r²SCAN+D3(BJ)-ATM gives a neutral calcium-on-magnesium antisite defect in CaMgZn2Al2 (P-3m1, trigonal) (36-atom supercell, referenced to the pure elements) a formation energy of -0.13 eV.
LDA predicts that nitrogen incorporated on the phosphorus sublattice (site 1 of 2) in In6P2As3Sb (P3m1, trigonal) (substituted fraction x = 1/6) (remark: doubtful: it includes the strain energy of another functional's geometry) has a substitution energy of 1.14 eV.
PBEsol predicts that MoNi2Cu (P4/mmm, tetragonal) has a density of states within about 0.4 eV of the Fermi level of 0.807 states/eV per atom.
MS1 gives a sheet of CuAsO2 (P-1) (2 layers) an electron affinity of 2.91 eV.
r²SCAN gives ScInSe2 (11-20) (R-3m, rhombohedral) (9.6 Å thick) a computed band gap of 0.58 eV.
HSE03 predicts that V2NiSi2 (C2/m, monoclinic) has a computed band gap of 0.00 eV.
PBEsol+D3 predicts that Ca2PbBr6 (P-31m, trigonal) (remark: doubtful: it includes the strain energy of another functional's geometry) has a formation energy of -1.88 eV/atom.
mBEEF gives La3IrSn3Ge2 (10-10) (P-62m, hexagonal) (13.2 Å thick) (remark: doubtful: it includes the strain energy of another functional's geometry) a surface energy of 0.53 J/m2.
HSE06 predicts that HfPdIn (10-10) (P-62m, hexagonal) (6.6 Å thick) has a computed band gap of 0.00 eV.
HISS gives a (110) thin film of Ti2TaMo3 (about 9 Å thick, with tungsten in place of the outermost titanium) a work function of 4.86 eV.
PBEsol gives the (010) surface of SrZn2Al5 (Immm) (14.6 Å film) a surface energy of 0.94 J/m2.
PBEsol predicts that lead incorporated on the germanium sublattice (4-fold site) in YPt2Ge2 (Cmme, orthorhombic) (substituted fraction x = 1/12) has a lattice constant a of 5.826 Å, a lattice constant b of 5.763 Å, a lattice constant c of 10.94 Å, a mean distance from the doped site to its 4 nearest neighbours of 2.742 Å and a change in volume per atom of 1.550 %.